Computed values

We ran RPBE on Br2 on the bare ruthenium (0001) surface (coverage 0.99 per nm², reacted: split into 2 × Br (on Ru), 1 Br-Br bond opened) (remark: the same calculation in r2SCAN+rVV10 missed its lab check) and found that its adsorption energy with surface reaction, referenced to the gas-phase molecule (exothermic negative) is -4.09 eV. When the reaction Si3H8(g) + H* → SiH3* + Si2H6(g) (exchange with a surface group; the molecule's Si atom gives one of its own H atoms to the leaving group, and takes the surface's) at a surface Si atom that is rebonded to a step on H-covered Si(001)-2×1 with rebonded SB steps (4.73 nm² cell) is calculated with ωB97M-V//r2SCAN+rVV10 with a CCSD(T) cluster correction (remark: not checked against measurements), the adsorption energy before reaction (negative if bound) is -0.60 eV, the energy of reaction between isolated reactants and isolated products is -0.27 eV, the energy of the adsorbed products relative to the separated reactants, before desorption is -0.69 eV and the desorption energy E_des (gaseous product) is 0.42 eV. Experiment gives CoSi (P213) a work function of 4.87 eV (polycrystal). When the cubic CoSi (2 0 1) surface [P213, cubic] (outer planes as cut: Si/Si/Si/Si at depths of 0.0/0.3/0.6/0.9 Å) is calculated with rev-vdW-DF2 (remark: not checked against measurements), the work function φ is 4.8 eV. We ran RPBE ΔSCF on r2SCAN+rVV10 geometries on a C atom (in C2H6Ga; bonded to 3 H and Ga, and to Mo of the surface) of the adsorbed product of the step GaMe3 → GaMe2* + Me* on Mo(110) (clean surface) (coverage 0.89 per nm²) (remark: its lab check passed, but had no case like this; the product may have lower forms) and found that its binding energy of the C 1s photoemission line (zero at the Fermi level, calibrated using one measured line) is 283.50 eV. We ran transition-state theory on rev-vdW-DF2//r2SCAN+rVV10 on bis(ethylcyclopentadienyl)ruthenium adsorbed on a full inhibitor layer of (dimethylamino)dimethyl(octyl)silane (bound by SiMe2(nOct)(NMe2) + H* → SiC10H23* + C2H7N; 0.7 per nm²) on SiOCH model surface of methylated a-SiO2 (2.8 Si-CH3/nm², 1.4 OH/nm²) (1.45 nm² cell, gas at 10 Pa) (remark: not checked against measurements; one patch of a glass that a learned potential made; the slab may have a lower form; with estimated vibrations) and found that its log10 θeq of the intact molecule at 250 °C, neglecting reactions is -9.2. When the aqueous equilibrium [Pb(H2O)6]²⁺ + C3H2O4²⁻ ⇌ [Pb(C3H2O4)(H2O)3] + 3 H2O (ligand, in any protonation state: malonate) is calculated with r2SCAN-D4/SMD//B3LYP-D4 with 12 explicit outer waters (remark: the same calculation in ωB97M-V/SMD missed its lab check; the method's mean absolute error on like measurements is 1.9 log units), the log stability constant (log₁₀ K) at 25 °C is 6.9. We ran HSE06 on r2SCAN geometries on a Zn atom (bonded to 4 O at 1.89 to 2.19 Å) in InGaZnO4 (amorphous, quench rate = 3 K/ps) (defect-free, quenched sample 3) (remark: such values missed their lab check; a learned potential made the glass) and found that its ⁶⁷Zn quadrupole coupling constant (C_Q) is 29.7 MHz. When the reaction Ti(N(CH3)2)* → Ti* + N(CH3)2* on Si/Ti-terminated Ti5Si3(0001) is calculated with RPBE//rev-vdW-DF2 (remark: this method puts whole depositions too far uphill; the program warned about an electronic state; its magnetic state may differ from rev-vdW-DF2's), the ΔE_rxn (species adsorbed separately) is 0.11 eV. We ran LAK on r2SCAN geometries on an O atom (of a hydroxyl; neighbours Ga at 1.92 Å (which has 5 O), In at 2.27 Å (6 O); H at 0.978 Å; 0.98 Å from the defect) at interstitial H (charge -1; as a hydroxyl; nearest metals Ga at 2.3 Å, Ga at 2.6 Å, Ga at 2.7 Å, In at 2.8 Å and Ga at 3.1 Å) in non-crystalline In-Ga oxide of metal composition In:Ga = 1:2 (remark: such values missed their lab check; a learned potential made the glass; metals trap two of the electrons, and in HSE06 such forms are almost never as stable as charge +1; includes a lasting rearrangement of the glass) and found that its ¹⁷O C_Q is 6.62 MHz and its electric-field-gradient (EFG) asymmetry η is 0.69. When the reaction [C2H3O2]* + Ti(NMe2)4 → NMe2* + [C2H3O2]Ti(NMe2)3 (Ti(NMe2)4 = tetrakis(dimethylamido)titanium) at a full inhibitor layer of acetic acid (bound by AcOH + NH2* → C2H3O2* + NH3; 4.3 per nm²) on non-crystalline Si3N4 with 4.3 surface NH2 and 4.3 surface NH per square nanometer (1.16 nm² cell, gas at 10 Pa) is calculated with transition-state theory on optB88-vdW//r2SCAN+rVV10 (remark: not checked against measurements; its edge-sharing tetrahedra may be unusually reactive; one patch of a glass that a learned potential made; the slab has a lower form; with estimated vibrations), the log10 of the net rate per site in s⁻¹ at 150 °C, ignoring competing reactions is -28.4, the log10 of the net rate per site in s⁻¹ at 250 °C, ignoring competing reactions is -23.9 and the log10 of the net rate per site in s⁻¹ at 350 °C, ignoring competing reactions is -20.8. When H overlayer of adatoms on Si-terminated CoSi2(111) (1.12 nm² cell) is calculated with RPBE//rev-vdW-DF2 (remark: not checked against measurements), the mean energy of formation per adsorbate from H2(g) at 0.9 per nm² is -0.27 eV, the mean energy of formation per adsorbate from H2(g) at 2.7 per nm² is -0.30 eV, the mean energy of formation per adsorbate from H2(g) at 5.4 per nm² is -0.24 eV, the mean energy of formation per adsorbate from H2(g) at 10.8 per nm² is -0.19 eV, the mean energy of formation per adsorbate from H2(g) at 13.5 per nm² is -0.18 eV and the mean energy of formation per adsorbate from H2(g) at 16.1 per nm² is -0.11 eV. When HCl(ads) on Al3Sc(111) with Al/Sc termination is calculated with rev-vdW-DF2 (remark: this method missed its lab check on binding energies; some starts fell apart, so it may be short-lived), the harmonic ΔG_ads at 200 °C, 10 Pa is 0.56 eV, the harmonic ΔG_ads at 300 °C, 10 Pa is 0.74 eV and the harmonic ΔG_ads at 400 °C, 10 Pa is 0.92 eV. When tetragonal (P42/nmc) Hf0.5Zr0.5O2:Sr with Sr at a cation-site fraction of 6.25% and compensating V_O at an O-site fraction of 3.12% (clamped to the polar phase's (111) plane at +2% biaxial strain, in its own lowest orientation, one quasi-random Hf15Zr15Sr2O62 cell) is calculated with r²SCAN (remark: not checked against measurements; the tetragonal cell is distorted, and is tetragonal only on average), the pseudocubic lattice parameter, shortest axis is 5.127 Å, the intermediate axis length of the pseudocubic unit cell is 5.197 Å and the longest pseudocubic lattice parameter is 5.205 Å. We ran ωB97M-V//ωB97X-D3(BJ) on the splitting of a free AgCl(CO) molecule into neutral Ag(CO) and Cl fragments (remark: not checked against measurements) and found that its bond dissociation energy (BDE) at 0 K is 4.27 eV. We ran r2SCAN-D4//ωB97X-D3(BJ) on the gas-phase dissociative electron attachment e⁻ + BMe(NH2) → B(NH2) + CH3⁻ (remark: not checked against measurements) and found that its thermochemical onset at 0 K is 3.27 eV. When C_Mo in molybdenite (MoS2) [P63/mmc, hexagonal] is calculated with r2SCAN+rVV10 with HSE06 band edges (remark: a charge may not be stable), the transition level ε(−/2−) measured from the VBM is 1.18 eV and the transition level ε(−/2−) measured down from the CBM is 0.30 eV. We ran RPBE at r2SCAN's lattice on C on O's site next to Ti on Zr's site in monoclinic ZrO2 [P21/c] (charge +2, at a 3-fold site of O, C1 symmetry, local vibrational mode: the only one) (remark: its lab check passed, but had no case like this) and found that its harmonic frequency is 889 1/cm. When Mg-Hf co-doped wurtzite GaN with 16.7% Mg and 16.7% Hf on the cation sites ((0001) film at -2% biaxial strain, one quasi-random Ga32Mg8Hf8N48 cell, single domain) is calculated with GGA-PBEsol (remark: not checked against measurements), the 33 component of the piezoelectric stress tensor e is 1.02 C m⁻², the 31 component of the piezoelectric stress tensor e is -0.62 C m⁻², the 15 component of the piezoelectric stress tensor e is -0.40 C m⁻² and the e31,f is -1.03 C m⁻². When the reaction O-H* + BuCHCH2 → O-(BuCHCH2·H)* (BuCHCH2 = 1-hexene) on a-HfO2 with a surface OH coverage of 6.7 per nm² (1.19 nm² cell) is calculated with optB88-vdW//r2SCAN+rVV10 (remark: r2SCAN+rVV10 missed its lab check on barriers; one patch of a glass that a learned potential made), the activation energy from the adsorbed state is 1.72 eV and the ETS − E(separated reactants) is 0.75 eV. When cleavage fracture on a (111) plane decorated with Zn_Cu substitutional defects in cubic Cu [Fm-3m, cubic] (4.52 Zn per nm² or 1 per 4 primitive cells of the plane, neutral cell, cut between atomic planes 2.06 Å apart) is calculated with PBEsol on rescaled r2SCAN geometries (remark: not checked against measurements), the change in work of separation per Zn solute atom vs. the undoped crystal, without surface relaxation is -0.25 eV, the σ_max of the rigid traction–separation curve (estimated at the r²SCAN peak position) is 22.2 GPa and the relative change in peak traction compared with the pure crystal, estimated at the r2SCAN peak opening is -6.2 %. When an O vacancy near the interface of m-HfO2(001) on a-SiO2 (2.2 Å into the amorphous SiO2 from interface 1, total charge 0, reaction: among the atoms of Si-Si + HF, a step that breaks Hf-F, O-Si, Si-F, Si-O and Si-H and forms Si-H and Si-F) is calculated with RPBE (remark: one path at one site in one model; a more direct path may be much lower; not checked against measurements), the transition-state energy relative to the isolated neutral site and gas-phase HF is -0.63 eV. We ran r²SCAN on wurtzite GaN doped with 8.33% Gd on the cation sites ((0001) film at -2% biaxial strain, one quasi-random Ga44Gd4N48 cell, single domain) (remark: not checked against measurements) and found that its 33 component of the piezoelectric stress tensor e is 0.64 C m⁻², its 31 component of the piezoelectric stress tensor e is -0.61 C m⁻², its 15 component of the piezoelectric stress tensor e is -0.41 C m⁻² and its e31,f is -0.81 C m⁻². When silicon atom replacing aluminum at the Σ3 [1-10](112) symmetric tilt grain boundary in NiAl of CsCl type (substituting for Al 3.6 Å from the boundary plane, one solute atom per 0.80 nm²) is calculated with r²SCAN (remark: not checked against measurements), the E_seg vs. substitutional solute in bulk NiAl (E_seg < 0: segregation favored) is -0.02 eV. When W on Ti's site in amorphous Ti42Si8N50 (mean over sites) is calculated with r²SCAN (remark: not checked against measurements; a learned potential made the glass), the energy of substitution with W and Ti chemical potentials taken from the bulk elements is 2.83 eV.